Calculated properties

Crystal, Symmetry, System, Method, Remark, Result
Al₃Ni₂Ru, #164, -0.75% (112̄0) biaxial strain, HSE06, -, N(E) within ~0.2 eV of E_F 0.344 states/eV per atom; E(ε) − E(0) 1.515 meV atom⁻¹; ⟨σ_∥⟩ (tension positive) -2.619 GPa
Y₄O₃, #139, -, OFR2, -, N(E) within ~0.2 eV of E_F 0.625 states/eV per atom
TiNiCo2, P4/mmm, at 7.5 GPa, LDA, -, net magnetic moment μ 0.20 μB/atom
Ti₃Ge, #223, -, MACE-MPA-0 (machine-learned potential), -, longitudinal acoustic velocity (polycrystalline average) 6.447 km s⁻¹; transverse acoustic velocity v_T in polycrystalline form 3.495 km s⁻¹; Debye temperature from elastic constants 466.2 K
SnSrBaO₄, #63, -, GW (G0W0 from r²SCAN), -, calculated band gap 4.81 eV
Ni₄Sc₈CdLi₃, #139, -, GGA-PBEsol, -, N(E) within ~0.4 eV of E_F 0.853 states/eV per atom
Rh₄CoBaP₂, #71, -, PET-OMat-S (machine-learned potential), -, V/N 16.0 A^3/atom
CrCdInBr₆, #149, -, mTASK, -, net magnetic moment μ 0.33 μB/atom
W₅Ta₃, #155, -, LAK, doubtful: it includes the strain energy of another functional's geometry, formation energy per atom 0.06 eV/atom
Al₄Cu₅Ta, #123, -, r²SCAN, -, theoretical density 7.629 g/cc; nearest-neighbor distance averaged over all atoms 2.540 Å; lattice parameter a 2.957 Å; cell parameter along the c axis 15.10 Å; mean distance between the Cu site and its first-shell neighbors 2.653 Å
Cu₂BeI₄, #121, -, r²SCAN, -, bulk modulus K 27 GPa
ScOI (scandium oxyiodide), #12, -, r²SCAN+D3(BJ), -, m_h* (harmonic average over directions) 0.716 m0